| Crystal | Symmetry | Case | Theory | Remark | Result | lab value |
|---|---|---|---|---|---|---|
| MgSnN₂ | I4̄2d | - | r2SCAN | - | density 5.09 g cm⁻³; ΔE vs. competing phases 21 meV per atom; E_coh per atom 4.12 eV per atom | - |
| LaRhGe₂ | Cmcm | - | r2SCAN+rVV10 | - | bulk elastic modulus 111 GPa | - |
| RbYMnWO₆ | P2₁ | - | r2SCAN | not an altermagnet | transport spin polarization for the optimal current direction 0.00 %; maximum altermagnetic spin splitting 0.00 eV; avg. altermagnetic splitting ΔE_avg 0.000 eV | - |
| (303̄1) CaCu5-type YNi₅ surface | - | - | r2SCAN | - | specific surface energy 2.1 J/m² | - |
| Sc3Ni3Ga | Cmcm | (010) surface, no spin | r2SCAN | - | WF 2.7 eV | - |
| Fe3NiN | Pm-3m | (111) surface | r2SCAN | - | WF 5.3 eV | - |
| KYMnWO₆ | P2₁ | - | r2SCAN+U | - | rigidity modulus 56 GPa; elastic modulus (E) 145 GPa | - |
| delafossite CuFeO2 | R-3m | - | r2SCAN+U | - | calculated bandgap energy 1.3 eV | band gap = 1.5 eV (p-type) |
| Na₂H(BH₄) | R3m | - | r2SCAN | - | first-stage gravimetric H₂ release capacity 3.53 % | - |
| Ba₃Sc₂O₆ | I4/mmm | - | r2SCAN | - | bulk elastic modulus 102 GPa | - |
| Na₂MoF₆ | P3̄1m | - | r2SCAN+U | - | calculated bandgap energy 1.9 eV | - |
| Sr₃Ni₂O₅ | Immm | - | r2SCAN | - | rigidity modulus 76 GPa; elastic modulus (E) 189 GPa | - |